Crystal  Symmetry  Case  Functional  Remark  Energy of the cheapest swap of two unlike atoms [eV]
La₄Zn₂N  C2/m  -  r2SCAN meta-GGA  another defect is cheaper  1.84
CaMgNi₄  F4̄3m  -  r2SCAN meta-GGA  -  0.04
AgAsS  Pnma  -  r2SCAN meta-GGA  -  2.09
Nb5Si3  P63/mcm  -  r2SCAN meta-GGA  -  3.53
Zr3WN6  Ibca  elements: metals  r2SCAN meta-GGA  -  -0.25
TbPd5Sb  P4/mmm  -  r2SCAN meta-GGA  -  2.14
Mn₃Fe₅  Cmmm  -  r2SCAN meta-GGA  -  -0.01
Cu4MnTe4  I-42m  -  r²SCAN+rVV10  -  0.38